DFT results

orthorhombic Si$_{2}$Ti (No. 70), free-standing (111) nanofilm (thickness 1.24 nm), axes labelled so that a is shortest and c longest, 20-layer slab, both surfaces Si-terminated, cut plane 0.28 Å above the next Si layer, 4.4 O atoms/nm² in an ordered overlayer on the upper surface by PBEsol on rescaled r2SCAN geometries (remark: not checked against measurements; partly reconstructed from the ideal cut; for the clean film: partly reconstructed from the ideal cut) → surface binding energy per adsorbed O atom with respect to ½ O$_{2}$ (negative if favourable, not ZPE-corrected) -3.85 eV